{"formula": "WMoS4", "sg": "#187", "xc": "DFT (r2SCAN)", "hole effective mass (harmonic mean over directions) [m_e]": 0.647}
{"formula": "Mg4Si3GeN8", "sg": "#1", "xc": "DFT (r2SCAN)", "hole effective mass (harmonic mean over directions) [m_e]": 1.565}
{"formula": "YLaAl2O6", "sg": "#14", "xc": "DFT (r2SCAN)", "hole effective mass (harmonic mean over directions) [m_e]": 1.585}
{"formula": "indium phosphide", "xc": "DFT-PBE", "hole effective mass (harmonic mean over directions) [m_e]": 0.127, "measured": "hole mass = 0.56 m_e (300 K)"}
{"formula": "Lu3CuS3Te2", "sg": "#189", "xc": "DFT-PBEsol", "hole effective mass (harmonic mean over directions) [m_e]": 0.544}
{"formula": "Cs2AgGaCl6", "sg": "P-3m1", "case": "+0.8% uniaxial strain along [0001]", "xc": "SCAN", "remark": "doubtful", "hole effective mass (harmonic mean over directions) [m_e]": 5.006}
{"formula": "CaB2PtO6", "sg": "#148", "case": "(10-10)-plane biaxial strain: +1.5%, cell clamped out of plane", "xc": "SCAN", "remark": "doubtful", "hole effective mass (harmonic mean over directions) [m_e]": 2.313}
{"formula": "Ba2PbSn3O9", "sg": "#123", "case": "under 5 GPa pressure", "xc": "mBJ", "remark": "doubtful", "hole effective mass (harmonic mean over directions) [m_e]": 1.605}
{"formula": "HfTi3O8", "sg": "#8", "case": "(100)-plane biaxial strain: +2%, cell clamped out of plane", "xc": "GFN1-xTB (tight binding)", "remark": "doubtful", "hole effective mass (harmonic mean over directions) [m_e]": 5.281}
{"formula": "ZrCl4", "sg": "P2/c", "xc": "DFT (r2SCAN)", "remark": "doubtful", "hole effective mass (harmonic mean over directions) [m_e]": 1.820}
{"formula": "GeSi7", "sg": "#38", "case": "-1% (100) biaxial strain", "xc": "GFN1-xTB (tight binding)", "remark": "doubtful: the gap is so narrow that the bands may be inverted", "hole effective mass (harmonic mean over directions) [m_e]": 0.310}
{"formula": "SiGe", "sg": "#156", "case": "+1% (10-10) biaxial strain", "xc": "DFT-PBEsol", "remark": "doubtful: the gap is so narrow that the bands may be inverted", "hole effective mass (harmonic mean over directions) [m_e]": 0.110}
{"formula": "Al3SbAs2", "sg": "P3m1", "case": "-1.5% biaxial strain in the (0001) plane", "xc": "GLLB-SC", "hole effective mass (harmonic mean over directions) [m_e]": 0.267}
{"formula": "Cd4S2SeTe", "sg": "#8", "xc": "DFT (r2SCAN)", "hole effective mass (harmonic mean over directions) [m_e]": 0.332}
{"formula": "Mo4S6SeTe", "sg": "#6", "case": "+0.75% [010]/[001] shear strain", "xc": "GFN1-xTB (tight binding)", "remark": "doubtful: it relaxed to a cell whose proportions differ from the given one's by over 8%", "hole effective mass (harmonic mean over directions) [m_e]": 1.203, "strain energy E_s [meV per atom]": 0.032, "shear stress [GPa]": 0.079}
{"formula": "GeF4", "sg": "I4/mmm", "case": "at 2 GPa", "xc": "MS2", "hole effective mass (harmonic mean over directions) [m_e]": 2.550}